Calculated properties

| compound | case | theory | remark | result |
|---|---|---|---|---|
| clean amorphous Al$_{2}$O$_{3}$ | surface Al atom (bonded to 3 O, and to S of the adsorbate; level with the adsorbate-free surface's top heavy atom) beside reacted H2S (split into SH (on Al) and H (on O)), adsorbate coverage of 0.90 per nm² | PBEsol ΔSCF on r²SCAN+rVV10 geometries | its lab check passed, but had no case like this; one small patch, and a learned potential made the glass; its calibration, in a metal, may not carry over; other products may be lower | core-level Al 2p3/2 binding energy (from the vacuum level of the adsorbate-free surface, calibrated to one measured line) 79.42 eV |
| clean NiAl(110) slab | surface Al atom (bonded to 6 Ni and 4 Al, and to C of the adsorbate; level with the adsorbate-free surface's top heavy atom; one of 2 alike) beside reacted CF2 (split into CF (on Al and Ni) and F (on Al)), adsorbate coverage of 1.08 per nm² | r²SCAN ΔSCF on r²SCAN+rVV10 geometries | its lab check passed, but had no case like this; its calibration, in a metal, may not carry over; other products may be lower | core-level Al 2p3/2 binding energy (from the Fermi level, calibrated to one measured line) 72.47 eV |